Computed values

1. homogeneous gas reaction in which ZnH(C₂H₅) and SiH₄ swap ligands to yield ZnH₂ and SiH₃CH₂CH₃: PBE0-D3(BJ)//ωB97X-D3(BJ) (remark: not checked against measurements) enthalpy of reaction at 298 K -21.5 kJ mol⁻¹
2. gas-phase reaction B(CH₃)₃ + SiH₃N(CH₃)₂ → B(CH₃)₂(N(CH₃)₂) + SiH₃CH₃: r²SCAN-D4//ωB97X-D3(BJ) (remark: not checked against measurements) enthalpy of reaction at 298 K -80.0 kJ mol⁻¹
3. gas-phase ligand exchange MoO2(acac)2 + Zn(C2H5)2 → MoO2(C2H5)(acac) + Zn(C2H5)(acac), acac: acetylacetonate: PBE0-D3(BJ)//ωB97X-D3(BJ) (remark: not checked against measurements) enthalpy of reaction at 298 K -31.3 kJ mol⁻¹
4. gas-phase ligand exchange Rh(EtCp)(cod) + AlH3 → RhH(cod) + AlH2(EtCp), cod: 1,5-cyclooctadiene: PBE0-D3(BJ)//ωB97X-D3(BJ) (remark: not checked against measurements) enthalpy of reaction at 298 K 116.3 kJ mol⁻¹
5. homogeneous gas reaction in which Mo(CH₃)Cl₄ and Al(CH₃)₃ swap ligands to yield Mo(CH₃)₂Cl₃ and Al(CH₃)₂Cl: PBE0-D3(BJ)//ωB97X-D3(BJ) (remark: not checked against measurements) enthalpy of reaction at 298 K -85.0 kJ mol⁻¹
6. the gas-phase ligand exchange RhCl(CO)2 + BBr3 → RhBr(CO)2 + BBr2Cl: CCSD(T)//ωB97X-D3(BJ) (remark: not checked against measurements) enthalpy of reaction at 298 K -28.7 kJ mol⁻¹
7. vapor-phase conversion of RhH(CO)₄ to Rh(N(CH₃)₂)(CO)₄ by ligand exchange with SiH₃N(CH₃)₂ (byproduct SiH₄): r²SCAN-D4//ωB97X-D3(BJ) (remark: not checked against measurements) enthalpy of reaction at 298 K 134.9 kJ mol⁻¹
8. the gas-phase insertion MoI4 + SiH2 → Mo(SiH2I)I3: PW6B95-D3(BJ)//ωB97X-D3(BJ) (remark: the same calculation in ωB97M-V missed its lab check on transition metals' reaction enthalpies; the bond is only partly broken in the product) enthalpy of reaction at 298 K -217.0 kJ mol⁻¹
9. protolytic elimination of HCl from TiCl₄ + CH₃CH₂OH to form Ti(CH₃CH₂O)Cl₃ in the gas phase: PW6B95-D3(BJ)//ωB97X-D3(BJ) (remark: the same calculation in ωB97M-V missed its lab check on transition metals' reaction enthalpies) enthalpy of reaction at 298 K -21.2 kJ mol⁻¹
10. gas-phase silyl group transfer between GeH₄ and Si₂Cl₆ producing GeH₃SiCl₃ and SiHCl₃: CCSD(T)//ωB97X-D3(BJ) (remark: not checked against measurements) enthalpy of reaction at 298 K -19.8 kJ mol⁻¹
11. protolytic elimination of HCl from AlH₂Cl + H₂ to form AlH₃ in the gas phase: CCSD(T)//ωB97X-D3(BJ) enthalpy of reaction at 298 K 151.7 kJ mol⁻¹
12. gas-phase abstraction pathway from SiH₂I₂ + GeH₃ to SiH₂I + GeH₃I: ωB97M-V//ωB97X-D3(BJ) enthalpy of reaction at 298 K 23.9 kJ mol⁻¹, ΔG of reaction at 100 °C and 1 bar 19.8 kJ mol⁻¹, ΔG of reaction at 200 °C and 1 bar 18.4 kJ mol⁻¹, ΔG of reaction at 300 °C and 1 bar 17.0 kJ mol⁻¹, ΔG of reaction at 400 °C and 1 bar 15.6 kJ mol⁻¹
13. gas-phase reaction of SnCl₂ with (CH₃)₂NNH₂ giving Sn(CH₃N(CH₃)NH)Cl and HCl: ωB97M-V//ωB97X-D3(BJ) enthalpy of reaction at 298 K 69.4 kJ mol⁻¹, ΔG of reaction at 100 °C and 1 bar 81.0 kJ mol⁻¹, ΔG of reaction at 200 °C and 1 bar 84.7 kJ mol⁻¹, ΔG of reaction at 300 °C and 1 bar 88.3 kJ mol⁻¹, ΔG of reaction at 400 °C and 1 bar 91.8 kJ mol⁻¹
14. gas-phase abstraction Rh(EtCp)(chd) + F → Rh(cyclo[C(CHCH3)CHCHCHCH])(chd) + HF, chd: 1,3-cyclohexadiene: ωB97M-V//ωB97X-D3(BJ) (remark: this method missed its lab check on transition metals' reaction enthalpies) enthalpy of reaction at 298 K -186.9 kJ mol⁻¹, ΔG of reaction at 100 °C and 1 bar -199.8 kJ mol⁻¹, ΔG of reaction at 200 °C and 1 bar -203.2 kJ mol⁻¹, ΔG of reaction at 300 °C and 1 bar -206.7 kJ mol⁻¹, ΔG of reaction at 400 °C and 1 bar -210.1 kJ mol⁻¹
15. the gas-phase ligand exchange Mo(CH2CHCH2)Cp(CO)2 + SiCl4 → MoCpCl(CO)2 + SiCl3CH2CHCH2: PW6B95-D3(BJ)//ωB97X-D3(BJ) (remark: not checked against measurements) enthalpy of reaction at 298 K 89.6 kJ mol⁻¹
16. the gas-phase protolysis SnHCl + H2 → SnH2 + HCl: PBE0-D3(BJ)//ωB97X-D3(BJ) enthalpy of reaction at 298 K 123.3 kJ mol⁻¹
17. addition OsO₄(g) + GeH₄(g) → OsO₂(GeH₃O)(OH)(g): r²SCAN-D4//ωB97X-D3(BJ) (remark: not checked against measurements) enthalpy of reaction at 298 K -86.1 kJ mol⁻¹
18. the gas-phase protolysis GeH4 + CH3CH(CH3)OH → GeH3OCH(CH3)2 + H2: r²SCAN-D4//ωB97X-D3(BJ) enthalpy of reaction at 298 K -14.9 kJ mol⁻¹
19. the gas-phase abstraction ScCl3 + GeH3 → ScCl2 + GeH3Cl: r²SCAN-D4//ωB97X-D3(BJ) (remark: the same calculation in ωB97M-V missed its lab check on transition metals' reaction enthalpies) enthalpy of reaction at 298 K 109.0 kJ mol⁻¹
20. gas-phase protolysis WH2Cp2 + PH3 → WH2(PH2)Cp + CpH: PBE0-D3(BJ)//ωB97X-D3(BJ) (remark: the same calculation in ωB97M-V missed its lab check on transition metals' reaction enthalpies) enthalpy of reaction at 298 K 237.2 kJ mol⁻¹
21. homogeneous gas reaction in which Ti(CH₃)Cl₃ and AlH(CH₃)₂ swap ligands to yield TiHCl₃ and Al(CH₃)₃: PBE0-D3(BJ)//ωB97X-D3(BJ) (remark: not checked against measurements) enthalpy of reaction at 298 K 18.8 kJ mol⁻¹
22. gas-phase abstraction pathway from SiH₃N(CH₃)₂ + NH₂ to SiH₃N(CH₂)(CH₃) + NH₃: CCSD(T)//ωB97X-D3(BJ) enthalpy of reaction at 298 K -63.1 kJ mol⁻¹
23. protolytic elimination of HF from Rh(CH₃O)F₅ + CH₃OH to form Rh(CH₃O)₂F₄ in the gas phase: PW6B95-D3(BJ)//ωB97X-D3(BJ) (remark: the same calculation in ωB97M-V missed its lab check on transition metals' reaction enthalpies; spin-contaminated; a ground state's spin is unsure) enthalpy of reaction at 298 K -122.9 kJ mol⁻¹
24. gas-phase abstraction pathway from NiCl₂ + GeH₃ to NiCl + GeH₃Cl: ωB97M-V//ωB97X-D3(BJ) (remark: this method missed its lab check on transition metals' reaction enthalpies) enthalpy of reaction at 298 K -61.1 kJ mol⁻¹, ΔG of reaction at 100 °C and 1 bar -58.6 kJ mol⁻¹, ΔG of reaction at 200 °C and 1 bar -58.4 kJ mol⁻¹, ΔG of reaction at 300 °C and 1 bar -58.2 kJ mol⁻¹, ΔG of reaction at 400 °C and 1 bar -58.0 kJ mol⁻¹